Calculated properties

4H-SiC (P63mc), C_i defect, 4H polytype, charge state -1, point group Cs
functional: HSE06 at r2SCAN's lattice
C-C bond distance at the defect site: 1.428 angstrom

hydroxylated monoclinic ZrO2(-111), with 4.5 bridging OH per nm², C atom (bonded to 2 C and N) of intact adsorbed aniline, coverage 0.75 per nm²
functional: r2SCAN+rVV10
remark: a bond of the surface opens
C–C bond length: 1.40 angstrom
internuclear distance of the carbon-nitrogen bond: 1.42 angstrom
height h above the top non-H atom of the adsorbate-free slab: 1.3 angstrom

monoclinic HfO2 (P21/c), (C_O–C_O) defect complex, defect charge -2, O_4c and O_3c sites, C1 point symmetry
functional: RPBE at r2SCAN's lattice
C-C bond distance at the defect site: 1.557 angstrom